DFT results

* zinc-blende ZnS in F-43m, Ru on Zn's site: r²SCAN with HSE06 band edges (remark: such peaks were too low in GaN) emission peak energy for radiative electron capture in charge state +1 1.55 eV
* ordered Mg0.75Cd0.25Te in P-43m, #215, Pd atom occupying a Mg lattice site, alloy with an ordered atomic arrangement: r²SCAN+rVV10 with HSE06 band edges (remark: such peaks were too low in GaN) luminescence band maximum for radiative capture of a hole by the defect with charge -1 1.19 eV